gas-phase dissociative ionization e⁻ + AsCl2(OEt) → AsCl2 + OEt⁺ (rearranged) + 2 e⁻
functional: r2SCAN-D4//ωB97X-D3(BJ)
remark: not checked against measurements
0 K thermochemical threshold energy: 9.41 eV

dissociative electron ionisation of an isolated CH2Br molecule giving neutral CH2, Br⁺ and 2 outgoing electrons
functional: ωB97M-V//ωB97X-D3(BJ)
remark: not checked against measurements
0 K thermochemical threshold energy: 15.06 eV

the gas-phase dissociative electron attachment e⁻ + SbHCl → SbH⁻ + Cl
functional: B2GP-PLYP-D3(BJ)//ωB97X-D3(BJ)
remark: not checked against measurements
0 K thermochemical threshold energy: 1.92 eV

dissociative electron attachment to gas-phase Te(NH2) giving Te⁻ + NH2
functional: PBE0-D3(BJ)//ωB97X-D3(BJ)
remark: not checked against measurements
0 K thermochemical threshold energy: 0.35 eV

dissociative electron ionisation of an isolated Si(SiH3)F3 molecule giving neutral Si(SiH3)F2, F⁺ and 2 outgoing electrons
functional: CCSD(T)//ωB97X-D3(BJ)
remark: not checked against measurements
0 K thermochemical threshold energy: 24.23 eV

gas-phase ion-pair formation e⁻ + SnF4(SMe2) → SnF3(SMe2)⁺ + F⁻ + e⁻
functional: B2GP-PLYP-D3(BJ)//ωB97X-D3(BJ)
remark: not checked against measurements
0 K thermochemical threshold energy: 8.68 eV

dissociative electron ionisation of an isolated MoOCl4 molecule giving neutral MoOCl3, Cl⁺ and 2 outgoing electrons
functional: PBE0-D3(BJ)//ωB97X-D3(BJ)
remark: not checked against measurements
0 K thermochemical threshold energy: 15.02 eV

gas-phase ion-pair formation e⁻ + Pd(allyl)H → PdH⁻ + allyl⁺ + e⁻
functional: ωB97M-V//ωB97X-D3(BJ)
remark: not checked against measurements
0 K thermochemical threshold energy: 9.00 eV

gas-phase ion-pair formation e⁻ + Co(acac)2 → Co(acac)⁺ + acac⁻ + e⁻, acac: acetylacetonato
functional: PBE0-D3(BJ)//ωB97X-D3(BJ)
remark: not checked against measurements
0 K thermochemical threshold energy: 8.37 eV

electron-induced dipolar dissociation of gaseous RhO(OH)2 into O⁻ and Rh(OH)2⁺
functional: CCSD(T)//ωB97X-D3(BJ)
remark: not checked against measurements; some of this molecule's thresholds have a large triples correction; a ground state's spin is unsure
0 K thermochemical threshold energy: 11.68 eV

WBr4 + Cl⁻ channel of DEA to gaseous WClBr4
functional: ωB97M-V//ωB97X-D3(BJ)
remark: not checked against measurements
0 K thermochemical threshold energy: -1.04 eV

the gas-phase dissociative electron attachment e⁻ + InMe(NMe2) → In(NMe2) + CH3⁻
functional: CCSD(T)//ωB97X-D3(BJ)
remark: not checked against measurements
0 K thermochemical threshold energy: 0.70 eV

the gas-phase ion-pair formation e⁻ + AlH3(NEtMe2) → AlH3⁻ + NEtMe2⁺ + e⁻
functional: CCSD(T)//ωB97X-D3(BJ)
remark: not checked against measurements
0 K thermochemical threshold energy: 8.70 eV

gas-phase dissociative electron attachment e⁻ + InCl3(PMe3) → InCl3⁻ + PMe3
functional: ωB97M-V//ωB97X-D3(BJ)
remark: not checked against measurements
0 K thermochemical threshold energy: -0.95 eV

the gas-phase dissociative ionization e⁻ + Fe(CO)4(NH3) → Fe(CO)4 + NH3⁺ + 2 e⁻
functional: B2GP-PLYP-D3(BJ)//ωB97X-D3(BJ)
remark: not checked against measurements; the double hybrid and the other functionals disagree; a ground state's spin is unsure; spin-contaminated
0 K thermochemical threshold energy: 12.33 eV

gas-phase dissociative ionization e⁻ + InH(NEt2) → In(NEt2)⁺ + H + 2 e⁻
functional: CCSD(T)//ωB97X-D3(BJ)
remark: not checked against measurements
0 K thermochemical threshold energy: 7.85 eV

electron-impact ion-pair formation from gas-phase WCl4(OH) yielding WCl4⁺ and OH⁻
functional: r2SCAN-D4//ωB97X-D3(BJ)
remark: not checked against measurements
0 K thermochemical threshold energy: 9.95 eV

the gas-phase dissociative ionization e⁻ + nPrSH → CH3CH2CHSH + H⁺ + 2 e⁻, parent molecule: 1-propanethiol
functional: ωB97M-V//ωB97X-D3(BJ)
remark: not checked against measurements
0 K thermochemical threshold energy: 17.42 eV

the gas-phase dissociative electron attachment e⁻ + HfCp2Me → HfCp2⁻ + CH3
functional: r2SCAN-D4//ωB97X-D3(BJ)
remark: not checked against measurements
0 K thermochemical threshold energy: 2.62 eV

the gas-phase dissociative electron attachment e⁻ + La(OMe)2 → La(OMe)⁻ + OCH3
functional: B2GP-PLYP-D3(BJ)//ωB97X-D3(BJ)
remark: not checked against measurements; spin-contaminated
0 K thermochemical threshold energy: 4.34 eV

electron-impact ion-pair formation from gas-phase Os(OH)2 yielding Os(OH)⁺ and OH⁻
functional: r2SCAN-D4//ωB97X-D3(BJ)
remark: not checked against measurements; a ground state's spin is unsure
0 K thermochemical threshold energy: 11.12 eV

electron-impact fragmentation of Ga(SiCl3)Cl2 gas into the anion GaCl2⁻ and the cation SiCl3⁺
functional: ωB97M-V//ωB97X-D3(BJ)
remark: not checked against measurements
0 K thermochemical threshold energy: 7.51 eV

gas-phase DEA reaction e⁻ + BS → B + S⁻
functional: CCSD(T)//ωB97X-D3(BJ)
remark: not checked against measurements
0 K thermochemical threshold energy: 3.61 eV

dissociative electron ionisation of an isolated RhH(OAc)2 molecule giving neutral Rh(OAc)2, H⁺ and 2 outgoing electrons
functional: r2SCAN-D4//ωB97X-D3(BJ)
remark: not checked against measurements
0 K thermochemical threshold energy: 16.30 eV

the gas-phase dissociative electron attachment e⁻ + Fe(PF3)2 → Fe(PF3)⁻ + PF3
functional: B2GP-PLYP-D3(BJ)//ωB97X-D3(BJ)
remark: not checked against measurements; spin-contaminated
0 K thermochemical threshold energy: 0.14 eV

gas-phase DEA reaction FeS2 + e⁻ → FeS⁻ + S
functional: B2GP-PLYP-D3(BJ)//ωB97X-D3(BJ)
remark: not checked against measurements; a ground state's spin is unsure
0 K thermochemical threshold energy: 0.96 eV

gas-phase DEA reaction CoH(CO) + e⁻ → Co(CO)⁻ + H
functional: B2GP-PLYP-D3(BJ)//ωB97X-D3(BJ)
remark: not checked against measurements
0 K thermochemical threshold energy: 2.39 eV

gas-phase ion-pair formation e⁻ + Hf(CH2SiMe3)Cl3 → HfCl3⁻ + CH2SiMe3⁺ (rearranged) + e⁻
functional: r2SCAN-D4//ωB97X-D3(BJ)
remark: not checked against measurements
0 K thermochemical threshold energy: 8.82 eV

the gas-phase dissociative electron attachment e⁻ + InMe(OH)2 → InMe(OH) + OH⁻
functional: PBE0-D3(BJ)//ωB97X-D3(BJ)
remark: not checked against measurements
0 K thermochemical threshold energy: 2.00 eV

CH2Cl + H⁻ channel of DEA to gaseous CH3Cl
functional: B2GP-PLYP-D3(BJ)//ωB97X-D3(BJ)
remark: not checked against measurements
0 K thermochemical threshold energy: 3.61 eV

YF + O⁻ channel of DEA to gaseous YOF
functional: r2SCAN-D4//ωB97X-D3(BJ)
remark: not checked against measurements
0 K thermochemical threshold energy: 5.22 eV

gas-phase DEA reaction SOCl2 + e⁻ → SCl2⁻ + O
functional: B2GP-PLYP-D3(BJ)//ωB97X-D3(BJ)
remark: not checked against measurements
0 K thermochemical threshold energy: 2.23 eV